Cu solute at the Σ9 (114)[1-10] STGB in fcc Ir (with 0.8 solute atoms per square nanometre) was studied in RPBE (remark: the same calculation in r2SCAN missed its lab check; a lower structure may exist), where its min. E_seg, E(most stable segregation site) − E(most stable site in bulk Ir) equals -0.44 eV.